Simulation summary

TaZrHf$_2$Se$_8$ (space group P2/m, No. 10); rev-vdW-DF2; density of states within about 0.4 eV of the Fermi level 0.267 states/eV per atom
ReTa (space group Cmmm, No. 65), Nb substituting for Ta, 1 out of 16; r2SCAN; density of states within about 0.4 eV of the Fermi level 0.480 states/eV per atom
H-phase AlTi$_2$N; r2SCAN; density of states within about 0.4 eV of the Fermi level 0.431 states/eV per atom
TiAgSc$_2$N$_4$ (space group P-6m2, No. 187), neutral Ti-on-Ag antisite, calculated in a cell of 32 atoms; PBEsol; density of states within about 0.4 eV of the Fermi level 0.166 states/eV per atom